formula, symmetry, case, functional, remark, result
FeCo, -, "(110) slab, around 10 angstroms thick, outermost cobalt swapped out for ruthenium", r²SCAN, -, density of electronic states g(E) within roughly 0.2 eV on either side of the Fermi level 0.605 states/eV per atom; spin polarization near E_F -0.88 %; maximum local spin moment 3.061 μB
TiVS₄, #10, -, LDA, -, density of electronic states g(E) within roughly 0.2 eV on either side of the Fermi level 0.583 states/eV per atom
PdNiGeSi, #11, -, GGA-PBEsol, -, density of electronic states g(E) within roughly 0.2 eV on either side of the Fermi level 0.344 states/eV per atom
GaSbTe₃, #160, "two-dimensional (2D) nanosheet, 2-layer", PBEsol+D3(BJ), doubtful, density of electronic states g(E) within roughly 0.2 eV on either side of the Fermi level 0.290 states/eV per atom
TaS₂, #166, "two-dimensional (2D) nanosheet, 1-layer", PBE+D3(BJ), -, density of electronic states g(E) within roughly 0.2 eV on either side of the Fermi level 0.492 states/eV per atom
HfWNi₄, #12, -, GGA-PBEsol, -, density of electronic states g(E) within roughly 0.2 eV on either side of the Fermi level 0.489 states/eV per atom
(11-20) TlPb surface, #166, 5.1 Å slab, AM05, -, density of electronic states g(E) within roughly 0.2 eV on either side of the Fermi level 0.536 states/eV per atom
(110) B2 ScAg surface, -, 12.2 Å slab, GGA-PBE, -, density of electronic states g(E) within roughly 0.2 eV on either side of the Fermi level 1.063 states/eV per atom
rock-salt SiC, Fm-3m, "(001) surface, 12.2 Å film", PW91, -, density of electronic states g(E) within roughly 0.2 eV on either side of the Fermi level 0.240 states/eV per atom
Ag, Fm-3m, "(110) surface, 4.2 Å film", LDA, doubtful, density of electronic states g(E) within roughly 0.2 eV on either side of the Fermi level 0.318 states/eV per atom
NaMoO₂, #166, -, GGA-PBEsol, -, density of electronic states g(E) within roughly 0.2 eV on either side of the Fermi level 0.264 states/eV per atom; mean carrier speed at the Fermi energy 6.345 10⁵ m/s
(010) FeNiB₂ surface, #11, 6.0 Å slab, GGA-PBE, doubtful, density of electronic states g(E) within roughly 0.2 eV on either side of the Fermi level 0.473 states/eV per atom